DFT results

Task: estimate the HSE06 ΔSCF on r2SCAN geometries result for a Zn atom (neighbours O at 1.91, 1.95 and 2.00 Å; H at 1.69 Å; nearest metal Zn at 3.02 Å; 1.69 Å from the defect) at an O vacancy holding one H (charge -1; as H on metal; the missing O was bonded to 2 In and 2 Zn; nearest metals Zn at 1.7 Å, Zn at 1.9 Å, In at 2.7 Å, In at 2.7 Å and Ga at 3.2 Å) in a-InGaZnO4 model prepared by cooling at 270 K/ps (remark: not checked against measurements; a learned potential made the glass; metals trap two of the electrons, and in HSE06 such forms are almost never as stable as charge +1; includes a lasting rearrangement of the glass; without the cell's charged background, about 0.2 eV higher per unit of positive charge).
Answer: Zn 2p BE shift vs. mean Zn BE of the defect-free film 0.08 eV